DFT results

HSE06 on r2SCAN+rVV10 geometries gives an unsupported (100) nanosheet comprising 8 cationic layers of t-HfO₂ (P42/nmc) (indices defined for lattice constants 3.6, 3.6, 5.2 Å, nothing adsorbed) (remark: not checked against measurements; the film left that phase as it relaxed, and what it became depends on the search; the k-mesh can miss a band edge) an ionisation energy (mean of both faces) of 6.65 eV, an electron affinity (mean of both faces) of 1.33 eV and a computed band gap (counting any surface states) of 5.31 eV.